DFT results

formula; theory; remark; calculated gap without tail states [eV]
melt-quenched amorphous Ge–Sb–Se (16 at.% Ge, 24 at.% Sb and 60 at.% Se); r²SCAN+D3; a learned potential made the glass; 1.613
melt-quenched amorphous Ge–Te (36 at.% Ge and 64 at.% Te); HSE06; a learned potential made the glass; 1.187
amorphous Ge35S65; HSE06; a learned potential made the glass; 2.904
melt-quenched amorphous Si–As–Se (16 at.% Si, 13 at.% As and 71 at.% Se); HSE06; a learned potential made the glass; 2.565
melt-quenched amorphous As–Sb–Te (35 at.% As, 17 at.% Sb and 48 at.% Te); HSE06; a learned potential made the glass; 1.287
melt-quenched amorphous Ga–As–Se (8 at.% Ga, 31 at.% As and 61 at.% Se); r²SCAN+D3; a learned potential made the glass; 1.608
amorphous Ge38Se38.4Te23.6; HSE06; a learned potential made the glass; 1.635
amorphous Ge40Se60; HSE06; a learned potential made the glass; 2.092